{"formula": "trigonal Fe6Ga2GeAsTe6", "sg": "P3m1", "xc": "r²SCAN", "volume [Å³ per atom]": 23.1}
{"formula": "rhombohedral SnSb2Te4", "sg": "R-3m", "xc": "r2SCAN+rVV10", "shear modulus [GPa]": 23, "Young's modulus [GPa]": 55}
{"formula": "orthorhombic Nb5SiSb2(100) surface", "sg": "Cmcm", "xc": "r2SCAN+rVV10", "surface energy [J/m²]": 1.13}
{"formula": "(SOF3)(BF4)", "sg": "R3m", "xc": "r2SCAN+rVV10", "bulk modulus [GPa]": 23}